DFT results

With r²SCAN, we obtain for the (100) surface of ScPtCu in I4mm (5.0 Å film) a mean distance to the nearest neighbour of 2.666 Å, a distance between the film's outermost nuclei of 3.282 Å and a shortest distance between two atoms of 2.604 Å.